{"formula": "Zr4CN3", "sg": "C2/m", "case": "(010) surface, 4.8 Å film", "xc": "GGA-PBEsol", "average nearest-neighbor distance [angstrom]": 2.114, "z_max − z_min of the slab's atomic positions [angstrom]": 3.056, "minimum distance between any two atoms [angstrom]": 2.052}